Calculated properties

Calculations on bis(ethylcyclopentadienyl)ruthenium adsorbed on a full inhibitor layer of 1,3-diisopropylimidazol-2-ylidene (bound by IiPr + H* → C9H17N2*; 0.7 per nm²) on amorphous SiO2 surface bearing 4.1 OH groups per nm² (1.45 nm² surface unit cell) with r²SCAN+rVV10 (remark: not checked against measurements; one patch of a glass that a learned potential made; the slab has a lower form) yield a molecular adsorption energy (negative if bound) of -0.92 eV.

Calculations on tetrakis(dimethylamido)hafnium adsorbed on a full inhibitor layer of butanoic acid (bound by nPrCOOH → C4H7O* + O* + ½ H2; 4.0 per nm²) on W(110) (clean surface) (1.48 nm² surface unit cell) with r²SCAN+rVV10 (remark: not checked against measurements) yield a molecular adsorption energy (negative if bound) of -0.98 eV.